First-principles data

PBE+U gives CrHgRbF6 (Imma) a formation energy from the elements of -2.6 eV/atom.